DFT results

Crystal, Space group, System, Method, Remark, Result
ordered Sr0.5Ca0.5O, #141, Li_Sr defect, r²SCAN with HSE06 band edges, further charges may be stable, ZPL of the conduction-band-to-defect transition (initial charge state 0) 4.07 eV; Franck-Condon shift d_FC for capture of an electron by a center of charge 0 0.98 eV; average phonon energy for electron capture in charge state 0 46 meV; lower limit on the Huang–Rhys factor for electron capture by a center of charge 0 21.5; classical barrier for nonradiative electron capture in the 0 charge state 2.43 eV; emission maximum assuming radiative electron capture by a center of charge 0 3.09 eV
(111)-oriented InF2 surface, #15, "F-terminated, with F and F beneath", r2SCAN, -, γ_surf 0.42 J/m^2
(110)-oriented Ag2ScGaSe4 surface, #82, "AgGaSe2-terminated, with Se beneath, from the bulk band edges", HSE06, -, E_vac − E_CBM 4.14 eV
Zn0.25Mg0.75GeO3, #148, disordered solid solution, HSE06, -, theoretical band gap 5.38 eV
Al2.5Rh1.5C3, R-3m, random alloy, r2SCAN, "The cell didn't keep the structure that is given, since its atoms moved up to 0.9 Å from their sites, so its values are those of a distorted form; Its Rh was calculated without spin, though such an ion may have a moment. In our three tests the state with spin was the lower, so these values may be a wrong state's", volume per atom 11.7 Å³/atom
Ag2TeBr6, R-3, -, r²SCAN+rVV10, -, volume per atom 29.0 Å³/atom
NbOF3, #63, "Vac_F defect, Wyckoff site 8g, x = 0.22, y = 0.29, z = 0.25", HSE06, further charges may be stable, E(+1/0) - E_VBM 4.03 eV; E_CBM - E(+1/0) 0.01 eV
AgCuGa2O4, #187, "Ga_Cu defect, at the chemical potential limit most favorable to the defect", r²SCAN with HSE06 band edges, further charges may be stable, formation energy in the +2 charge state with the Fermi level at the valence band maximum 1.38 eV; formation energy in the +1 charge state with the Fermi level at the valence band maximum 2.00 eV; formation energy in the 0 charge state with the Fermi level at the valence band maximum 3.23 eV
C14 YMg2, P63/mmc, "(10-10) surface, ending in half a plane of Mg over 2 Mg and Y2Mg", r2SCAN, -, workfunction 3.59 eV
alpha-MoO3, -, "Cl_O defect, 4c site at fractional coordinates (0.23, 0.25, 0.03), chemical potentials from the compound's predicted decomposition products", r²SCAN+rVV10 with HSE06 band edges, further charges may be stable, formation energy in the +1 charge state with the Fermi level at the valence band maximum -0.30 eV; formation energy in the 0 charge state with the Fermi level at the valence band maximum 1.83 eV
Bi4Te2.25Se0.75, R-3m, random alloy, r²SCAN+rVV10, -, formation energy from the elements -0.22 eV/atom
BiMg2O2(PO4), #63, "(010) facet, terminated by half a layer of O, with BiMg2 beneath, from the bulk band edges", r2SCAN, -, E_vac − E_CBM 0.88 eV
Ba3IrO7, P4/mbm, "(001) surface, ending in half a plane of Ba2O over 2 O", r2SCAN, -, half the trace of the surface stress tensor (tensile positive) 0.1 N/m
(001)-oriented HgCN2 surface, #14, "N-terminated, with N and C beneath, from the bulk band edges", r²SCAN+rVV10, -, E_vac − E_CBM 3.07 eV
(101)-oriented Fe5B2P surface, #140, "terminated by half a layer of P, with Fe beneath", r2SCAN, -, vertical relaxation of surface phosphorus (negative towards the centre of the slab) 0.03 Å
(10-10)-oriented K2IrF6 surface, #164, "KF-terminated, with 2 F beneath", r2SCAN, -, half the trace of the surface stress tensor (tensile positive) 0.0 N/m